## Sc4GaS3 (I4/mmm)
r2SCAN results
lowest principal value of ρe-ph at 300 K from the r2SCAN functional: 23.12 uOhm cm
maximum-to-minimum directional resistivity ratio from the r²SCAN functional: 1.03
phonon contribution to the resistivity at 77 K (Ziman formula, r2SCAN meta-GGA): 2.33 uOhm cm
temperature coefficient of resistivity (TCR) due to electron-phonon scattering at 300 K, calculated with r2SCAN: 0.391 % per K
r2SCAN Drude scattering time τ at 300 K: 18.1 fs
plasma energy ħω_p (r2SCAN): 3.39 eV

## La6TbSe8 (Fm-3m)
r2SCAN results
lowest principal value of ρe-ph at 300 K from the r2SCAN functional: 35.29 uOhm cm

## Ti5B6 (Cmmm)
r2SCAN results
lowest principal value of ρe-ph at 300 K from the r2SCAN functional: 9.61 uOhm cm

## MgAg3 (I4/mmm)
r2SCAN results
lowest principal value of ρe-ph at 300 K from the r2SCAN functional: 2.82 uOhm cm